{"compound": "gas-phase dissociative electron attachment e⁻ + MgCl(NMe2) → MgCl + NMe2⁻", "method": "CCSD(T)//ωB97X-D3(BJ)", "remark": "not checked against measurements", "thermochemical threshold at 0 K [eV]": 2.43}
{"compound": "electron-impact polar dissociation of Au(NH3) gas to Au⁻ + NH3⁺", "method": "ωB97M-V//ωB97X-D3(BJ)", "remark": "not checked against measurements", "thermochemical threshold at 0 K [eV]": 8.71}
{"compound": "Al(N(CH3)2)Cp adsorbed on Al/Ni-terminated NiAl(110)", "method": "rev-vdW-DF2", "remark": "this method missed its lab check", "formation energy taking Al(s), CH4(g), NH3(g) and H2(g) as the reference states [eV]": 5.45}
{"compound": "single gas-phase pair of neutral Ca and Xe atoms", "system": "lowest-energy state found, zero impact parameter, as a function of c.m. collision energy", "method": "scalar-relativistic Hartree-Fock", "remark": "not checked against measurements", "minimum internuclear distance at a collision energy of 1000 eV [Å]": 0.612, "minimum internuclear distance at a collision energy of 3000 eV [Å]": 0.4197}
{"compound": "bare α-MoO3(010)", "system": "ligand transfer O* + SOCl2 → O-SOCl* + Cl*, which hands Cl to a top Mo atom (originally bonded to 6 O), 1.29 nm² cell", "method": "HSE06-D3(BJ)//r²SCAN+rVV10", "remark": "not checked against measurements; the ligand ends on another atom; the slab may be too thin", "reaction energy from the separated reactants to the product, at the best site found [eV]": 0.50}
{"compound": "aluminum nitride", "system": "H–vacancy defect pair (H_{i}–Va_{Al}), charge 0, spin 1, about Cs symmetry, nucleus: Al with 4 N at 1.87 to 1.89 Å, 1.89 Å from the atom with the most spin, mean of 2 alike", "method": "r²SCAN on HSE06 geometries", "²⁷Al nuclear quadrupole coupling constant (NQCC) [MHz]": 3.42, "net spin within the atom's Voronoi cell [electrons]": 0.001}
{"compound": "a-InGaZnO4 (low density, 4.75 g/cc)", "system": "Zn atom (bonded to 4 O; 3.77 Å from the defect) at interstitial H (charge +1; as a hydroxyl; nearest metals In at 2.6 Å, In at 2.7 Å, Zn at 3.0 Å, Zn at 3.6 Å and Zn at 3.8 Å)", "method": "LAK on r²SCAN geometries", "remark": "such values missed their lab check; a learned potential made the glass", "⁶⁷Zn quadrupole coupling C_Q (eQV_zz/h) [MHz]": -15.3}
{"compound": "amorphous SiBCN containing 8 atomic percent hydrogen (modeled as Si28B24N54C8H10)", "system": "one Ar atom, migration bottleneck in a single cell, within a ring of 8 Si, 3 B and 11 N, nearest atom of the unperturbed glass 1.98 Å from the center, Ar–H the shortest contact at 2.27 Å", "method": "rev-vdW-DF2 on r²SCAN+rVV10 geometries", "remark": "not checked against measurements; the glass is a bond-switching model; counted from a lower form of the glass", "percolation barrier for diffusion through the glass, measured from the deepest site [eV]": 1.90}